First-principles data

Calculations on O-vacancy defect near the interface of an amorphous Al2O3 film on amorphous InGa3Zn2O8 (a-Al2O3 side, 3.2 Å from interface 1, site with 4 Al nearest neighbors) with TASK (remark: one site in one model; one charge is only metastable; the same calculation in HSE06 missed its lab check) yield a +1/0 trap level above the valence band edge of amorphous InGa3Zn2O8 of 3.46 eV.

Calculations on an O vacancy with 2 N in place of 2 O beside it near the interface of amorphous HfO2 on amorphous InGa3Zn2O8 (0.2 Å into the amorphous HfO2 from interface 1) with DFT-HSE06 (remark: one site in one model; one charge is only metastable; the glass itself may hold the carrier; includes a wider rearrangement of the stack; this method missed its lab check) yield a +2/+1 trap level above the valence band edge of amorphous InGa3Zn2O8 of 3.44 eV.